crystal; space group; system; functional; remark; result
ordered Ba0.5Sr0.5FeCoP2; C222; (2,2) superlattice; PBEsol+DMFT; -; theoretical band gap E_g 0.0 eV
CrMnWReTa4; Pmm2; (1,1) superlattice; HISS+SOC; -; electronic density of states near the Fermi level (within about 0.4 eV) 0.387 states/eV per atom
LaCmBr6; P-6; -; GGA-PBEsol; doubtful; conduction-band effective mass 7.53 m0
NbRuO4; Cmmm; 1 + 1 superlattice; SCAN; -; theoretical band gap E_g 0.0 eV
Rh3Co; Pm-3m; -; r²SCAN; -; magnetic moment 1.0 μB/atom
ScCdMgN; P2/c; (2,2) superlattice; LDA; doubtful: it includes the strain energy of another functional's geometry; formation energy -0.2 eV per atom
chalcopyrite magnesium silicon arsenide; -; -; r²SCAN+D4; -; hole effective mass m_h* harmonically averaged over directions 0.268 m0
GdZn2Ge2; I4/mmm; -; MACE-MPA-0 (machine-learned potential); -; volume 19 A^3/atom
yttrium nickel borocarbide; I4/mmm; -; r²SCAN; -; electronic density of states near the Fermi level (within about 0.4 eV) 0.415 states/eV per atom
ZrTiTe4; P2/m; -; rev-vdW-DF2; -; electronic density of states near the Fermi level (within about 0.4 eV) 0.468 states/eV per atom
Tl2K2SeS; P21/c; 2 + 2 superlattice; GGA-PBEsol; -; conduction-band effective mass 0.54 m0
ordered Cs2.5K0.5Sb0.5As0.5; P3m1; (2,2) superlattice; r²SCAN; -; "mass density 3.704 g/cc; ⟨d_NN⟩ 3.740 Å; lattice parameter a 6.327 Å; length of lattice vector c 23.29 Å; average distance between As and its 11 nearest neighbours 3.928 Å; average distance between Sb and its 11 nearest neighbours 3.989 Å"